Ba6Sr2Mg (Cm, monoclinic) by AM05 → electronic density of states near the Fermi level (within about 0.4 eV) 1.117 states/eV per atom
Na3Ba2SrAsSb2 (Amm2) by mBJ → directional harmonic mean hole mass ⟨1/m_h*⟩⁻¹ 0.362 m_0
Sc2Ag2C, film, in (11-20) orientation,, ≈10-Å-thick layer with the outermost Sc substituted by Lu, indices in the ordered crystal's lattice basis by hybrid DFT (HSE06) → theoretical electronic band gap 0.00 eV
InGa2Al4N7 (R3m, rhombohedral), neutral Al vacancy (VAl) (site 3 of 4), 42-site supercell, all Δμ = 0 relative to the elemental phases by r2SCAN+D3(BJ)-ATM → formation enthalpy 9.09 eV